Calculations on a potassium vacancy (V_K) in K4SnO4 in P-1 (Wyckoff 2i, x = 0.26, y = 0.91, z = 0.33, growth conditions giving the defect its lowest formation energy) with r²SCAN with HSE06 band edges (remark: further charges may be stable) yield a formation energy with Fermi level at valence band top (charge 0) of 1.70 eV and a formation energy with Fermi level at valence band top (charge -1) of 3.20 eV.
Calculations on substitutional sulfur on the oxygen site (S_O) in alpha-GaPO4 in P3_121 (crystallographic site 6c, frac. coords. [0.13, 0.73, 0.8]) with r²SCAN with HSE06 band edges yield an emission width at 300 K (electron capture at charge +1) of 0.71 eV.
Calculations on Ca3Ge2P4 in P21/c with r2SCAN meta-GGA yield an energy above hull of 0.0 meV/atom, a cohesive energy of 4.00 eV/atom and a density of 3.17 g/cm³.
With r²SCAN with HSE06 band edges, we obtain for Mg on In's site in Sc4In2O9 in P-3c1 (remark: further charges may be stable) a zero phonon line (electron capture at charge 0) of 4.47 eV, a relaxation energy (electron capture at charge 0) of 1.15 eV, a mean phonon energy (electron capture at charge 0) of 57 meV, a lower bound on the Huang Rhys factor (electron capture at charge 0) of 20.1, a classical barrier to nonradiative capture (electron capture at charge 0) of 2.37 eV and an emission peak if radiative (electron capture at charge 0) of 3.31 eV.
Calculations on a silicon–gallium defect pair (Si_Hf–Ga_Hf) in ordered Hf0.5Zr0.5O2 in Pc (ordered alloy structure) with HSE06 hybrid DFT yield a net spin moment (charge 0) of 1 μB and a net spin moment (charge -1) of 0 μB.
With r²SCAN+rVV10 with HSE06 band edges, we obtain for Sb on Se's site in BaSe3 in P-421m (site 2c at 0 0.5 0.17) a transition level above valence band (+1/0) of 0.51 eV, a transition level below conduction band (+1/0) of 1.40 eV, a transition level above valence band (0/-1) of 0.89 eV and a transition level below conduction band (0/-1) of 1.02 eV.
With r²SCAN with HSE06 band edges, we obtain for O vacancy in LiTa3O8 in C2/c (site 8f at 0.15 0.05 0.06, in the growth that favours it most) (remark: further charges may be stable) a formation energy with Fermi level in mid gap of -0.89 eV.
Calculations on a (010)-oriented surface of AuTe2Cl in Cmcm (terminated by Cl over 2 Te) with r²SCAN+rVV10 yield a surface energy of 0.48 J/m2.
Calculations on substitutional barium on the rubidium site (Ba_Rb) in RbIn5S8 in C2/m with HSE06 hybrid DFT yield a transition level above valence band (+1/0) of 2.33 eV and a transition level below conduction band (+1/0) of 0.00 eV.
Calculations on substitutional fluorine on the tellurium site (F_Te) in ZnBeTe2 in Pmn2_1 (at (0, 0.1, 0.38) on Wyckoff site 2a, growth optimized to form this defect) with r²SCAN+rVV10 with HSE06 band edges yield a formation energy with Fermi level at valence band top (charge +1) of 1.68 eV, a formation energy with Fermi level at valence band top (charge 0) of 3.04 eV, a formation energy with Fermi level at valence band top (charge -1) of 3.56 eV, a formation energy with Fermi level at valence band top (charge -2) of 5.84 eV and a formation energy with Fermi level at valence band top (charge -3) of 8.34 eV.
Calculations on Zn vacancy in Zn2Sn2As3P in C2 (in the growth that favours it most) with r²SCAN+rVV10 with HSE06 band edges (remark: further charges may be stable) yield a formation energy with Fermi level in mid gap of 1.47 eV.
With r²SCAN+rVV10, we obtain for AuSb2S2 in P2_1/m a states at Fermi level with spin-orbit coupling of 0.18 per eV per atom.
Calculations on a (111)-oriented surface of full-Heusler Co2TiGa (terminated by half a plane of Co over Ti) with r2SCAN meta-GGA yield a work function of 3.74 eV.
Calculations on a single Ba ↔ Cr site swap in Ba3CrO6 in Cmc2_1 (charge: 0) with r2SCAN meta-GGA (remark: ends as another defect, in which an exchanged atom lies far from the site that it was given) yield an energy to exchange two nearby atoms of 4.03 eV.
With r²SCAN with HSE06 band edges, we obtain for substitutional nitrogen on the oxygen site (N_O) in two-layer pseudowollastonite (CaSiO3) (8f site at (0.11, 0.31, 0.75), most favorable growth conditions for the defect) (remark: further charges may be stable) a formation energy with Fermi level in mid gap of 1.44 eV.
With r²SCAN+rVV10 with HSE06 band edges, we obtain for Al on Zn's site in CdZnSe2 in P3m1 a transition level above valence band (+1/0) of 1.74 eV and a transition level below conduction band (+1/0) of 0.02 eV.
With HSE06 hybrid DFT, we obtain for a (310)-oriented surface of usovite (Ba2CaMgAl2F14) (terminated by 3 F over 2 F, from the bulk band edges) an electron affinity of 0.58 eV.
Calculations on Si on As's site in Ca3Ge2As4 in P21/c (site 4e at 0.49 0.2 0.77) with HSE06 hybrid DFT yield a transition level above valence band (0/-1) of 0.29 eV and a transition level below conduction band (0/-1) of 0.93 eV.
Calculations on Ho on Na's site in K3NaTh2O6 in C2/c with r²SCAN with HSE06 band edges (remark: further charges may be stable; 4f levels left out) yield a transition level above valence band (+2/+1) of 4.35 eV and a transition level below conduction band (+2/+1) of 0.92 eV.
With RPA+ on HSE06's orbitals, we obtain for vacancy-mediated zirconium diffusion on the hafnium sublattice in HfO2 (polar orthorhombic, net charge -4) (remark: The r2SCAN search in 96 sites also met a path whose top is at only about 2.3 eV; this method missed its lab check) a migration barrier (within the (0 1 0) plane) of 2.92 eV.
With r²SCAN+rVV10 with HSE06 band edges, we obtain for arsenic on the sulfur site (As_S) in AgIn2AsS2 in I-4m2 (defect formation energy minimized over growth conditions) (remark: further charges may be stable) a formation energy with Fermi level at valence band top (charge 0) of 0.62 eV and a formation energy with Fermi level at valence band top (charge -1) of 1.46 eV.
With r2SCAN meta-GGA, we obtain for a (10-11)-oriented surface of Sc3N2 in P-3m1 (terminated by Sc over N) a tensile surface stress averaged over directions of 1.7 N/m.
Calculations on substitutional oxygen on the arsenic site (O_As) in MgAs4 in P4_12_12 (8b position, fractional coordinates 0.02, 0.9, 0.13) with r²SCAN with HSE06 band edges yield a zero phonon line (electron capture at charge 0) of 0.76 eV, a relaxation energy (electron capture at charge 0) of 0.19 eV, a mean phonon energy (electron capture at charge 0) of 22 meV, a lower bound on the Huang Rhys factor (electron capture at charge 0) of 8.5, a classical barrier to nonradiative capture (electron capture at charge 0) of 0.44 eV and an emission peak if radiative (electron capture at charge 0) of 0.57 eV.
With r²SCAN with HSE06 band edges, we obtain for substitutional fluorine on the oxygen site (F_O) in tetragonal double perovskite Sr2GaSbO6 (crystallographic site 4e at (0, 0, 0.25), synthesis conditions most favoring the defect) a formation energy with Fermi level in mid gap of -0.09 eV.